ordered In0.5Ga0.5P0.5Sb0.5 [P3m1, #156] (ε_biaxial = +2%, strain plane (0001) in the ordered-cell basis) was studied in GGA-PBEsol, where its density of electronic states g(E) within roughly 0.4 eV on either side of the Fermi level equals 0.157 states/eV per atom.